First-principles data

## interstitial H in a stack of amorphous HfO<sub>2</sub> between TiN(111) electrodes with 5.2 extra O per nm², 0.9 Å from the electrode's outer plane at interface 1, 8.6×10¹³ per cm²
LAK results
remark: one site in one model; includes a wider rearrangement of the stack; not checked against measurements
formation energy at the electrode's Fermi level (against H2 molecules): -0.68 eV

## C on O's site in a stack of amorphous SiO2 between Ru(0001) electrodes with 1.1 more O per nm², 9.2 Å from the electrode's outer plane at interface 1, in the amorphous SiO2, at a site bonded to 2 Si, 10.5×10¹³ per cm²
HSE06 results
remark: one site in one model; includes a wider rearrangement of the stack; includes a false magnetism of the electrode; far spins add noise; not checked against measurements
formation energy at the electrode's Fermi level (against graphite and O2 molecules): 7.43 eV